amorphous InGaZnO4 with a low mass density of 4.75 g cm⁻³, O atom (bonded to 1 In, 1 Ga and 1 Zn; 2.65 Å from the defect) at an O vacancy (charge 0; the missing O was bonded to 1 In, 1 Ga and 1 Zn; nearest metals In at 1.6 Å, Ga at 1.7 Å, Zn at 1.8 Å, In at 3.7 Å and Zn at 4.0 Å) | LAK on r2SCAN geometries (remark: such values missed their lab check; a learned potential made the glass) | ¹⁷O QCC (C_Q) 5.05 MHz
alpha-quartz SiO2, C–C complex (C_{O}–C_{O}), charge +1, spin 1/2, about C1 symmetry, nucleus: O with 2 Si at 1.57 to 1.64 Å, 2.98 Å from the atom with the most spin | PBEsol on HSE06 geometries (remark: this charge is never the stable one) | ¹⁷O isotropic hyperfine coupling constant -2.71 MHz | A_dip(¹⁷O) (A∥ = A_iso + 2A_dip) -6.60 MHz | nuclear quadrupole coupling constant of ¹⁷O -4.90 MHz | N↑ − N↓ in the atom's Voronoi cell 0.037 electrons
reaction Ru(acac)2(CO)2* + H* → Ru(acac)(CO)2* + Hacac* on Ru(0001) precovered with 5.0 H per nm², 1.59 nm² cell, Hacac: acetylacetone (enol), acac: acetylacetonate | rev-vdW-DF2 (remark: this method missed its lab check on clean surfaces' barriers; the search may have missed a lower arrangement of the layer; only an estimate, as no saddle converged; the clean surface's cell may differ in width; the clean surface's value is doubtful) | ΔE_a,app (covered − clean), with gas-phase reference states 0.47 eV
OH/H-terminated Si(100)-(2×1) (one of each per dimer, all OH on the same side of the dimer row), C atom (in C5H8O2; bonded to O and 2 C, and to Si of the surface) of reacted acetylacetone (enol) (inserted into a surface Si-Si bond), coverage 0.85 per nm² | HSE06 ΔSCF on r2SCAN+rVV10 geometries (remark: other products may be lower) | C 1s binding energy (referenced to the vacuum level of the adsorbate-free surface, calibrated to one measured line) 290.70 eV
B in place of one Mo atom 2.5 Å below the Mo(111) surface | r2SCAN+rVV10 on rescaled rev-vdW-DF2 geometries (remark: the same calculation in rev-vdW-DF2 missed its lab check on pure metals) | substitutional incorporation energy (B source: gaseous BH3 minus 3/2 H2, Mo sink: crystalline Mo) 0.14 eV | seg. energy (ref. like site at depth 5.2 Å, negative favors this site) -1.28 eV